DFT results

| Formula | System | Theory | Remark | Distance from Ni to C (the 4 nearest C) [Å] | Stretching force constant between Ni and C (the 4 nearest C) [eV/Å²] |
|---|---|---|---|---|---|
| diamond (C) | $\mathrm{Ni_{C}}$ defect, defect charge of +2 | DFT-PBEsol | from a small supercell, whose images affect the defect strongly | 1.76 | 21.2 |